Computed values

We ran r2SCAN+D3(BJ) on BNbO4 (space group F-43m) (+2% biaxial strain in the (001) plane, other dimensions held) and found that its lowest ω_opt(Γ) (< 0 if imaginary) is 111.8 cm⁻¹, its mean high-frequency relative permittivity is 2.705, its polarization-averaged long-wavelength refractive index is 1.645 and its extraordinary minus ordinary refractive index is -0.014.
We ran r2SCAN+SOC on ScAuCu (space group #123) and found that its volume per atom is 16.5 Å³/atom.
When NbNi2Si2 (space group I4/mmm) is calculated with hybrid DFT (HSE06), the lowest ω_opt(Γ) (< 0 if imaginary) is 162.1 cm⁻¹.
When Cr₆AlSi (space group #123) is calculated with r2SCAN+SOC (remark: doubtful), the magnetic moment per atom is 0.62 μ_B/atom.
When NbWRuNi (space group #2) is calculated with hybrid DFT (HSE06), the calculated bandgap energy is 0.00 eV.
When Ga₂AlAsBi₂ (space group #156) (with the lattice vectors of Ga₂AlAsSb₂) is calculated with hybrid DFT (HSE06), the average DOS within approximately ±0.2 eV of the Fermi level is 0.035 states/eV per atom.
We ran DFT (r2SCAN) on Ba₃Ta₂O₈ (space group #166) (remark: without LO-TO splitting) and found that its maximum zone-center phonon frequency (no LO-TO splitting) is 879 cm⁻¹.
When Al₄BP₅ (space group #160) is calculated with PET-MAD-S 1.6 (machine-learned potential), the ΔEf is -0.51 eV/atom.
When Cu₂CdSiSeTe₃ (space group #8) (under uniaxial strain of -3% in the [100] direction, other dimensions fixed) is calculated with HISS, the calculated direct band gap is 1.782 eV, the strain energy Es is 7.497 meV/atom and the axial stress under uniaxial loading (tensile positive) is -3.088 GPa.
When NaIrSe₂ (space group #166) is calculated with r2SCAN+rVV10, the volume per atom is 20.1 Å³/atom.
We ran DFT (PBEsol) on Zr₂CoSi₂ (space group #12) (uniaxial strain ε = +1.6% along [010]) (remark: without LO-TO splitting) and found that its maximum zone-center phonon frequency (no LO-TO splitting) is 417 cm⁻¹.
When AlGa₄Sb₂As₃ (space group #8) is calculated with PET-OMAD-S (machine-learned potential), the VRH shear modulus G is 33.73 GPa, the Young's modulus (Voigt–Reuss–Hill average) is 84.55 GPa, the highest Γ-point phonon frequency of the simulation cell is 343.7 cm⁻¹, the E_mix (ref. Al₅Sb₂As₃ and Ga₅Sb₂As₃, both Cm) is -2.066 meV/atom, the ν (Hill average) is 0.253 and the estimated Vickers hardness (empirical correlation) is 5.093 GPa.
When Hf₂SnSe₆ (space group #164) is calculated with N12-SX, the calculated direct band gap is 1.810 eV.
We ran DFT (LDA) on ordered Ge₀.₂₅Si₀.₇₅ (space group #122) (uniaxial strain ε = +3% along [100]) and found that its volume per atom is 20.6 Å³/atom.
When Ga₃Al₂Bi₂Sb₃ (space group #5) is calculated with DFT (PBEsol), the volume per atom is 30.0 Å³/atom.
We ran HSEsol on Mn3CoSn8 (space group P422) and found that its magnetic moment per atom is 0.14 μ_B/atom.